Calculated properties

ordered Cd$_{0.5}$Zn$_{0.5}$O (P3m1, #156) / PET-MAD-S 1.6 (machine-learned potential) / lowest q = 0 optical phonon frequency ν$_{opt}$ (minus sign if imaginary) 66.53 cm⁻¹
ordered Mg$_{0.5}$Cd$_{0.25}$Zn$_{0.25}$O (P4/mmm, #123), -0.5% (100) biaxial strain / PW91 / lowest q = 0 optical phonon frequency ν$_{opt}$ (minus sign if imaginary) 99.72 cm⁻¹
As$_3$SbSeTe$_5$ (Cm, #8) / PET-OMAD-S (machine-learned potential) / lowest q = 0 optical phonon frequency ν$_{opt}$ (minus sign if imaginary) 37.51 cm⁻¹
rhombohedral barium titanate / PBEsol / lowest q = 0 optical phonon frequency ν$_{opt}$ (minus sign if imaginary) 171.2 cm⁻¹ / mean electronic dielectric constant ε$_∞$ 5.966 / direction-averaged n(0) 2.442 / birefringence Δn (n$_e$ − n$_o$) -0.101 [observed: BaTiO3 (P4mm): electronic permittivity 5.8 (from n squared), refractive index 2.365 (at 546 nm), size of the birefringence 0.07 (single crystal)]
InB$_2$P$_3$ (P3m1, #156) / PET-MAD-S 1.6 (machine-learned potential) / lowest q = 0 optical phonon frequency ν$_{opt}$ (minus sign if imaginary) 32.92 cm⁻¹
chalcopyrite copper gallium diselenide, +1.5% (001) biaxial strain, out-of-plane dimension fixed / MACE-MPA-0+D3(BJ) (machine-learned potential) / lowest q = 0 optical phonon frequency ν$_{opt}$ (minus sign if imaginary) 63.28 cm⁻¹
anatase-type zirconia, in the unit cell of SnO$_2$ / PET-OMAD-S+D3(BJ) (machine-learned potential) / lowest q = 0 optical phonon frequency ν$_{opt}$ (minus sign if imaginary) 128.2 cm⁻¹
Cd3SSeTe (P3m1, trigonal) / PET-OMat-S (machine-learned potential) / lowest q = 0 optical phonon frequency ν$_{opt}$ (minus sign if imaginary) 26.51 cm⁻¹